Calculated properties

compound	symmetry	case	theory	substitution energy [eV]
rhombohedral elemental antimony	R-3m	Ti on a lattice site, 1/32 substitution	PBEsol	0.71